First-principles data

r²SCAN and r²SCAN+rVV10 gives monoclinic ordered Mg0.5Cd0.5Se in No. 8 (remark: signs depend on the cell's orientation) a Pockels coefficient (r13) of 1.35 pm/V, a Pockels coefficient (r51) of 1.29 pm/V, a Pockels coefficient (r33) of -1.07 pm/V, a Pockels coefficient (r62) of -0.92 pm/V, a Pockels coefficient (r21) of -0.92 pm/V and a Pockels coefficient (r11) of 0.92 pm/V.

r²SCAN and r²SCAN+rVV10 predicts that monoclinic CdZnTeSe in No. 9 (remark: signs depend on the cell's orientation) has a Pockels coefficient (r21) of 0.13 pm/V, a Pockels coefficient (r53) of 0.12 pm/V, a Pockels coefficient (r33) of 0.00 pm/V and a Pockels coefficient (r62) of 0.00 pm/V.

r²SCAN gives triclinic ordered Ge0.1875Si0.8125 in No. 1 (remark: signs depend on the cell's orientation) a Pockels coefficient (r33) of 0.02 pm/V, a Pockels coefficient (r22) of 0.01 pm/V, a Pockels coefficient (r11) of -0.01 pm/V, a Pockels coefficient (r43) of 0.01 pm/V, a Pockels coefficient (r32) of 0.01 pm/V and a Pockels coefficient (r13) of 0.00 pm/V.

r²SCAN and r²SCAN+rVV10 predicts that monoclinic BaLa2Ge2S8 in No. 9 (remark: signs depend on the cell's orientation) has a Pockels coefficient (r11) of 1.25 pm/V, a Pockels coefficient (r31) of 0.83 pm/V, a Pockels coefficient (r13) of -0.73 pm/V, a Pockels coefficient (r33) of -0.64 pm/V, a Pockels coefficient (r21) of 0.53 pm/V and a Pockels coefficient (r62) of 0.51 pm/V.